{"compound": "Ti5NbAl6", "space_group": "Immm", "system": "(001) surface, 17.8 Å film", "method": "HSE06", "remark": "doubtful: it includes the strain energy of another functional's geometry", "surface energy [J/m2]": 1.81}
{"compound": "calcium zirconium oxide (11-20) surface", "space_group": "R3c, no. 161", "system": "thickness t = 5.6 Å", "method": "HSE06", "remark": "doubtful: it includes the strain energy of another functional's geometry", "surface energy [J/m2]": 1.17}
{"compound": "Zr4CuC2N (11-20) surface", "space_group": "R-3m, no. 166", "system": "thickness t = 6.6 Å", "method": "HSE06", "remark": "doubtful: it includes the strain energy of another functional's geometry", "surface energy [J/m2]": 2.51}
{"compound": "Ir4Pt5 (100) surface", "space_group": "I4/mmm, no. 139", "system": "thickness t = 8.2 Å", "method": "MACE-MPA-0 (machine-learned potential)", "surface energy [J/m2]": 2.17}
{"compound": "Nb3Ni2 (110) surface", "space_group": "I4/mmm, no. 139", "system": "thickness t = 6.8 Å", "method": "HSE06", "remark": "doubtful: it includes the strain energy of another functional's geometry", "surface energy [J/m2]": 2.27}
{"compound": "Ta5Nb3 (110) surface", "space_group": "P4/mmm, no. 123", "system": "thickness t = 4.6 Å", "method": "r²SCAN", "surface energy [J/m2]": 2.42}
{"compound": "In3Sn (111) surface", "space_group": "Pm-3m, no. 221", "system": "thickness t = 10.8 Å", "method": "PET-OMat-S (machine-learned potential)", "surface energy [J/m2]": 0.28}
{"compound": "Rb2TeCl2Br4 (101) surface", "space_group": "I4/m, no. 87", "system": "thickness t = 18.3 Å", "method": "HSE06", "remark": "doubtful: the cells may differ in a second way, such as a distortion that only some of them made, so their differences needn't come from the stated change", "surface energy [J/m2]": 0.03}
{"compound": "Mo4Cr3 (100) surface", "space_group": "I4/mmm, no. 139", "system": "thickness t = 4.5 Å", "method": "r2SCAN+rVV10", "surface energy [J/m2]": 3.71}
{"compound": "SrNiCu2 (10-10) surface", "space_group": "R-3m, no. 166", "system": "thickness t = 3.6 Å", "method": "PET-OMat-S (machine-learned potential)", "surface energy [J/m2]": 1.19}
{"compound": "BaZnGe3 (100) surface", "space_group": "I4mm, no. 107", "system": "thickness t = 4.7 Å", "method": "r²SCAN", "surface energy [J/m2]": 0.55}
{"compound": "Ti5Au2Al (100) surface", "space_group": "I4/mmm, no. 139", "system": "thickness t = 10.0 Å", "method": "PBEsol", "surface energy [J/m2]": 1.94}
{"compound": "cobalt monoaluminide (11-20) surface", "space_group": "P3m1, no. 156", "system": "thickness t = 4.0 Å", "method": "HSE03", "remark": "doubtful: it includes the strain energy of another functional's geometry", "surface energy [J/m2]": 1.54}
{"compound": "Sr2InSn (110) surface", "space_group": "Fm-3m, no. 225", "system": "thickness t = 11.3 Å", "method": "PBEsol", "surface energy [J/m2]": 0.54}
{"compound": "ZrRhGe (010) surface", "space_group": "Pnma, no. 62", "system": "thickness t = 4.0 Å", "method": "vdW-DF2", "remark": "doubtful: it includes the strain energy of another functional's geometry", "surface energy [J/m2]": 1.34}
{"compound": "Pt4Cu3Al3 (11-20) surface", "space_group": "P3m1, no. 156", "system": "thickness t = 6.2 Å", "method": "PET-OMat-S (machine-learned potential)", "surface energy [J/m2]": 1.24}
{"compound": "cobalt monogermanide (001) surface", "space_group": "Pnma, no. 62", "system": "thickness t = 9.1 Å", "method": "PET-OMat-S (machine-learned potential)", "surface energy [J/m2]": 1.56}
{"compound": "Pt2NiIn4 (10-11) surface", "space_group": "R-3m, no. 166", "system": "thickness t = 10.9 Å", "method": "PBEsol", "surface energy [J/m2]": 0.87}
{"compound": "LaIrO4 (001) surface", "space_group": "P21/c, no. 14", "system": "thickness t = 3.7 Å", "method": "r²SCAN", "surface energy [J/m2]": 0.93}
{"compound": "BaCuSn (110) surface", "space_group": "C2/m, no. 12", "system": "thickness t = 8.3 Å", "method": "rMS-RPBEl", "remark": "doubtful: it includes the strain energy of another functional's geometry", "surface energy [J/m2]": 0.74}
{"compound": "Y3C (010) surface", "space_group": "Immm, no. 71", "system": "thickness t = 7.4 Å", "method": "PET-OMat-S (machine-learned potential)", "surface energy [J/m2]": 0.62}
{"compound": "FeCo3Ni3 (0001) surface", "space_group": "P63/m, no. 176", "system": "thickness t = 10.0 Å", "method": "EAM (force field)", "surface energy [J/m2]": 1.79}
{"compound": "CaNiO3 (100) surface", "space_group": "I4/mcm, no. 140", "system": "thickness t = 5.0 Å", "method": "HSE06", "remark": "doubtful: it includes the strain energy of another functional's geometry", "surface energy [J/m2]": 0.75}
{"compound": "Ir2CoGe4 (110) surface", "space_group": "C2/m, no. 12", "system": "thickness t = 9.8 Å", "method": "BEEF-vdW", "remark": "doubtful: it includes the strain energy of another functional's geometry", "surface energy [J/m2]": 1.41}
{"compound": "PtS2", "space_group": "Fd-3m", "system": "(001) surface, 10.0 Å film", "method": "TPSS", "remark": "doubtful: it includes the strain energy of another functional's geometry", "surface energy [J/m2]": 0.80}
{"compound": "Co4Ni5 (001) surface", "space_group": "I4/mmm, no. 139", "system": "thickness t = 3.5 Å", "method": "HSE06", "remark": "doubtful: it includes the strain energy of another functional's geometry", "surface energy [J/m2]": 1.58}
{"compound": "ZrRh8Sb2 (001) surface", "space_group": "Immm, no. 71", "system": "thickness t = 12.1 Å", "method": "r2SCAN+SOC", "remark": "doubtful: it includes the strain energy of another functional's geometry", "surface energy [J/m2]": 1.78}
{"compound": "B2 YAl (110) surface", "system": "thickness t = 10.1 Å", "method": "r2SCAN+rVV10", "surface energy [J/m2]": 1.27}
{"compound": "In2SnMoO8 (010) surface", "space_group": "Cmmm, no. 65", "system": "thickness t = 10.4 Å", "method": "PET-MAD-S 1.6 (machine-learned potential)", "surface energy [J/m2]": 0.44}
{"compound": "Ca2PtO4 (100) surface", "space_group": "Pbam, no. 55", "system": "thickness t = 11.4 Å", "method": "HSE06", "surface energy [J/m2]": 1.96}
{"compound": "lanthanum scandium oxide (001) surface", "space_group": "P21/m, no. 11", "system": "thickness t = 6.4 Å", "method": "PBEsol", "surface energy [J/m2]": 0.63}
{"compound": "PtAu2 (11-20) surface", "space_group": "P-3m1, no. 164", "system": "thickness t = 4.3 Å", "method": "PBEsol", "surface energy [J/m2]": 1.68}